{"formula": "VCrSe2", "sg": "P-3m1", "case": "(10-10)-oriented surface, 12.6 Å film", "xc": "GGA-PBEsol", "remark": "not the ground state; doubtful", "work function [eV]": 4.57}
{"formula": "YN", "case": "(001)-cut slab, about 7 Å thick, with Sc for the outermost Y", "xc": "GGA-PBEsol", "mean distance to the nearest neighbour [Å]": 2.236, "height between the outermost atoms [Å]": 4.540, "distance from a replaced site to the nearest atom of the rest of the film [Å]": 2.202}
{"formula": "SnSSe", "sg": "Cm", "case": "2D sheet, 2 layers", "xc": "PET-OMat-S+D3(BJ) (machine-learned potential)", "cleavage energy [J/m2]": 0.35}
{"formula": "HgZnSeTe", "sg": "P3m1", "xc": "PET-OMAD-S (machine-learned potential)", "remark": "without LO-TO splitting", "highest zone-center phonon frequency [cm-1]": 176}
{"formula": "YAuO2", "sg": "P63/mmc", "case": "under -1.5% of biaxial strain in the (0001) plane", "xc": "r2SCAN meta-GGA", "calculated widest gap near the Fermi level [eV]": 3.027, "calculated gap between filled and empty levels [eV]": 3.027}
{"formula": "B3 AlSb", "measured": "smallest direct gap 2.3 eV (zincblende, 295 K, critical point E0, electroreflectance)", "xc": "GGA-PBE", "calculated smallest direct gap [eV]": 1.305}
{"formula": "rocksalt LaSe", "case": "S replacing Se (SSe), 1 in 16", "xc": "PET-OMat-S (machine-learned potential)", "substitution energy [eV]": -0.30}
{"formula": "HfS3", "sg": "P21/m", "case": "sheet, 1 layer", "xc": "vdW-DF2", "electron affinity [eV]": 5.05}
{"formula": "Cu3Se2", "sg": "Cm", "case": "Cl replacing Se (ClSe), 1 in 12", "xc": "SCAN", "remark": "doubtful", "density of states within about 0.4 eV of the Fermi level [states/eV per atom]": 0.506}
{"formula": "IrPt3Ag4", "sg": "P-6m2", "xc": "PET-OMat-S (machine-learned potential)", "elastic constant C44 [GPa]": 29.16, "highest zone-centre vibration of the computed cell [cm⁻¹]": 201.9, "energy of mixing from IrAg and PtAg in the P-6m2 structure [meV/atom]": 20.81, "Poisson's ratio (Hill average)": 0.347, "longitudinal speed of sound in a polycrystal [km/s]": 3.977, "transverse speed of sound in a polycrystal [km/s]": 1.924}
{"formula": "WSiC2", "sg": "P3m1", "case": "Ta substituting for W (site 1 of 2), 1 in 8", "xc": "LAK", "remark": "doubtful: it includes the strain energy of another functional's geometry", "substitution energy [eV]": -1.15}
{"formula": "Ca12Bi2PSb3O3", "sg": "Fmm2", "xc": "GGA-PBE", "remark": "doubtful: it includes the strain energy of another functional's geometry", "energy of mixing from Ca4BiSbO and Ca4PSbO in the I4mm structure [meV/atom]": 6.668}